Task: estimate the r2SCAN ΔSCF on r2SCAN+rVV10 geometries result for a surface Ti atom (bonded to H and 8 Si; level with the adsorbate-free surface's top heavy atom) beside reacted GeH4 (split into GeH3 (on Si and Ti) and H (on Si and Ti)) on pristine (001) facet of C54-type TiSi2 (θ = 0.64 nm⁻²) (remark: its lab check passed, but had no case like this; the thin slab distorts; the surface is metastable, as it has a lower form; other products may be lower).
Answer: core-level Ti 2p3/2 binding-energy shift (relative to the substrate's own line) 0.53 eV, initial-state part of the Ti 2p3/2 shift (relative to the substrate's own line) 0.86 eV and final-state (screening) part of the Ti 2p3/2 shift (relative to the substrate's own line) -0.33 eV

Task: estimate the HSE06 on r2SCAN geometries result for a Ga atom (bonded to 4 O; 3.58 Å from the defect) at interstitial H (charge +1; as a hydroxyl; nearest metals Zn at 2.5 Å, Zn at 2.7 Å, Zn at 2.8 Å, In at 2.9 Å and Ga at 3.6 Å) in a-InGaZnO (In:Ga:Zn = 4:2:3) (remark: such values missed their lab check; a learned potential made the glass).
Answer: quadrupole coupling C_Q of ⁷¹Ga 16.8 MHz

Q: What does r2SCAN give for the (111) intrinsic stacking fault in BN (space group F-43m) (3% out-of-plane compression, with work against the resulting constant stress counted in the energy, periodic array with 47 Å spacing) (remark: not checked against measurements; a shift away from the gap comes only from the repetition)?
A: The theoretical band gap narrowing is -0.045 eV, the valence band edge relative to the perfect crystal's is -0.010 eV and the conduction band edge relative to the perfect crystal's is 0.036 eV.

Task: estimate the HSE06 (partly with r2SCAN force constants) + T-matrix and Boltzmann transport result for yttrium at the gallium position in GaAs (neutral defects at 1e20 cm⁻³) (remark: the same calculation in r2SCAN missed its lab check; from a small supercell, whose images affect the defect strongly).
Answer: mean phonon-defect scattering rate from the force-constant change alone (0.5 THz) 0.14 ns⁻¹, mean phonon-defect scattering rate from the force-constant change alone (1 THz) 3.8 ns⁻¹, mean phonon-defect scattering rate from the force-constant change alone (1.5 THz) 140 ns⁻¹, mean phonon-defect scattering rate from the force-constant change alone (2 THz) 110 ns⁻¹, mean phonon-defect scattering rate from the force-constant change alone (3 THz) 48 ns⁻¹ and mean phonon-defect scattering rate from the force-constant change alone (4 THz) 3.7 ns⁻¹

Task: estimate the r2SCAN+rVV10 result for (ethylcyclopentadienyl)(pyrrolyl)ruthenium adsorbed on non-crystalline SiO2 with 4.1 surface OH groups per square nanometer (1.45 nm² supercell) (remark: one patch of a glass that a learned potential made; the slab has a lower form).
Answer: shortest distance from the molecule's N to the surface's H 1.61 Å and net Bader charge of the adsorbed molecule 0.10 e

Q: What does HSE06 on r2SCAN geometries give for an H atom (of a hydroxyl; nearest O at 0.976 and 1.97 Å; its O has Ga at 1.90 Å (which has 4 O), In at 2.21 Å (6 O)) at interstitial H (charge +1; as a hydroxyl; nearest metals Ga at 2.4 Å, Ga at 2.7 Å, In at 2.8 Å, Ga at 3.1 Å and Ga at 3.4 Å) in a-InGaZnO (In:Ga:Zn = 3:2:1) (remark: such values missed their lab check, which had only other elements; a learned potential made the glass)?
A: The quadrupole coupling C_Q of ²H is 0.263 MHz and the field-gradient asymmetry η is 0.10.

Task: estimate the ωB97M-V//ωB97X-D3(BJ) result for the gas-phase dissociation GeMeI → GeI + CH3 (remark: not checked against measurements).
Answer: bond dissociation energy at 0 K 2.63 eV

Task: estimate the LAK on r2SCAN geometries result for a Zn atom (bonded to 4 O at 1.94 to 2.06 Å) in a-InGaZnO4 (quenched sample no. 4, free of defects) (remark: such values missed their lab check; a learned potential made the glass).
Answer: quadrupole coupling C_Q of ⁶⁷Zn 19.4 MHz

Q: What does PBEsol + Boltzmann transport with a constant mean free path give for LuZn12 (space group I4/mmm) (r²SCAN geometry) (remark: the same calculation in r2SCAN missed its lab check; the mean Hall coefficient's sign depends on the scattering that is assumed)?
A: The ordinary weak-field Hall coefficient at 295 K (negative if electron-like) (field along a) is -0.753 ×10⁻¹⁰ m³/C, the ordinary weak-field Hall coefficient at 295 K (negative if electron-like) (field along c) is 3.27 ×10⁻¹⁰ m³/C and the ordinary weak-field Hall coefficient at 295 K (negative if electron-like) (averaged over directions) is 0.587 ×10⁻¹⁰ m³/C.

Task: estimate the r2SCAN result for W2B (space group I4/mcm) (r²SCAN geometry) (remark: the lattice has imaginary phonons at 295 K in one or more functionals).
Answer: product ρλ of resistivity and mean free path (constant mean free path, along a) 9.03 ×10⁻¹⁶ Ω m², product ρλ of resistivity and mean free path (constant mean free path, along c) 7.39 ×10⁻¹⁶ Ω m² and product ρλ of resistivity and mean free path (constant mean free path, from the conductivity's mean over directions) 8.41 ×10⁻¹⁶ Ω m²

Q: What does ωB97M-V/SMD//B3LYP-D4 give for the aqueous cleavage of the Si-Si bond of Si(SiH3)(PH2)(OH)-SiH3 (a cluster model of silicon with phosphorus) by water (associative reaction in pure water with 3 more waters included explicitly) (remark: this method missed its lab check; the change with temperature is unreliable)?
A: The Gibbs energy barrier at 80 °C (largest rise from the reactants or any minimum reached first) is 118.7 kJ/mol, the log10 of the Eyring rate per bond in s⁻¹ (80 °C, in pure water) is -4.7, the Gibbs energy barrier at 160 °C (largest rise from the reactants or any minimum reached first) is 133.0 kJ/mol and the log10 of the Eyring rate per bond in s⁻¹ (160 °C, in pure water) is -3.1.

Q: What does r2SCAN give for an O atom (bonded to 2 In, 1 Ga and 1 Zn; 3.69 Å from the defect) at interstitial H (charge -1; as a hydroxyl; nearest metals In at 2.7 Å, In at 2.8 Å, In at 2.9 Å, In at 3.0 Å and Zn at 3.1 Å) in a-InGaZnO (In:Ga:Zn = 3:1:1) (remark: such values missed their lab check; a learned potential made the glass; metals trap two of the electrons, and in HSE06 such forms are almost never as stable as charge +1; includes a lasting rearrangement of the glass)?
A: The quadrupole coupling C_Q of ¹⁷O is -3.49 MHz and the field-gradient asymmetry η is 0.60.